formula & space group & system & functional & remark & result \\
\hline
reaction Rh(MeCp)(chd)* → Rh(cyclo[CH2CHCHCHCHCH])(MeCp)* + H* on Rh(111) precovered with 7.6 O per nm² & - & 1.57 nm² cell, chd: 1,3-cyclohexadiene & harmonic transition-state theory on rev-vdW-DF2 & this method missed its lab check on clean surfaces' barriers; the layer has a lower arrangement that the search missed; the layer rearranges into a higher form than its reference, and a lower one may exist; the search may have missed a lower arrangement of the layer; any barrier to entering the layer is left out; may be too fast, as any rise to the separated fragments isn't counted & log10(s$_{r}$) at 300 °C, with s$_{r}$ the reactive sticking coefficient without blocking by the layer -0.1 \\
amorphous In-Ga-Zn-O (In:Ga:Zn = 1:1:4) & - & Zn atom (bonded to 4 O; 2.43 Å from the defect) at interstitial H (charge +1; as a hydroxyl; nearest metals Zn at 2.4 Å, In at 2.5 Å, Zn at 2.5 Å, In at 2.6 Å and Zn at 2.7 Å) & DFT-r2SCAN & not checked against measurements; a learned potential made the glass; includes a lasting rearrangement of the glass; without the cell's charged background, about 0.2 eV higher per unit of positive charge; with the core hole its sign may differ & Zn 1s XPS binding energy shift (initial-state approximation) referenced to the mean of all Zn sites in the defect-free film -0.17 eV; Zn 1s binding energy shift in the initial-state approximation, relative to the same atom without the defect -0.04 eV \\
4H-silicon carbide & P6$_{3}$mc & native C interstitial neighboring substitutional Mg on the Si site (C$_{i}$–Mg$_{Si}$), lowest-energy configuration for each charge state & DFT-HSE06 & not checked against measurements & lowest eigenvalue of the elastic dipole tensor in charge state 0 (positive for lattice expansion) 15.6 eV; median of the three elastic dipole tensor eigenvalues for the defect with charge 0 (positive when the crystal tends to expand) 23.0 eV; maximum eigenvalue of the elastic dipole tensor P$_{ij}$ for q = 0 (positive = expansive) 36.7 eV \\
Cl diffusion along the Σ5 (001) twist grain boundary in bcc Mo & - & - & DFT-r2SCAN & this method missed its lab check & activation energy for diffusion along [310] (including any defect formation energy) 1.45 eV; activation energy for diffusion along [$\bar{1}$30] (including any defect formation energy) 1.45 eV; activation energy in the easiest direction minus the bulk value -1.62 eV; activation energy of the triple product sδD_gb minus that of bulk diffusion (easiest direction) -3.79 eV \\